Simulation summary

crystal & space group & case & measured & functional & remark & calculated energy gap [eV] \\
\hline
barium calcium zirconium oxide BaCaZr2O6 & P4/mmm & - & - & DFT-PBEsol & - & 3.19 \\
YSc2GaN4 & P4/mmm & - & - & DFT-r2SCAN & - & 0.68 \\
V2CSi & R-3m & - & - & revPBE & - & 0.00 \\
cubic Na3SbSe4 & I-43m & +2% biaxial strain parallel to (001) & - & HSE03 & - & 1.65 \\
AuBr & - & sheet, +6% uniaxial strain in its plane, at right angles to a shortest lattice vector & - & DFT (LDA) & - & 1.85 \\
In5P2AsBi2 & Cm & in the In5P2AsSb2 lattice & - & HSEsol & - & 0.00 \\
MgAgAs-type HfNiSn & - & -4.5% axial strain along [111] at fixed cross-section & HfNiSn (half-Heusler, F-43m): band gap = 0.22 eV (approximate, undoped) & DFT-PBEsol & doubtful: the gap is so narrow that the bands may be crossed or inverted & 0.14 \\
tetragonal ZrO2 & - & +2% axial strain in the [110] direction & unstrained ZrO2 (tetragonal, P42/nmc): band gap = 5.8 eV & GLLB-SC & - & 6.95 \\